Formula	Space group	Method	Remark	Energy of formation [eV per atom]
Ga6N5P	Cm	PET-MAD-S 1.6 (machine-learned potential)	-	-0.50
ordered Cu2P0.5As0.5	P4mm	DFT-LDA	doubtful: it includes the strain energy of another functional's geometry	0.00
Ta6CN2	P312	PET-OMAD-S (machine-learned potential)	-	-0.96
Os4HgPb	P-6m2	MACE-MPA-0 (machine-learned potential)	-	1.31
magnesium cobalt oxide (MgCoO2)	P21/m	PBE+U	-	-2.15
WCo3GeSi3	R3	DFT (PBEsol)	-	-0.35
intermetallic TiNb3Ru8	P-4m2	MACE-MPA-0 (machine-learned potential)	-	-0.06
tungsten nitride (W4N3)	I4/mmm	DFT (PBEsol)	-	-0.10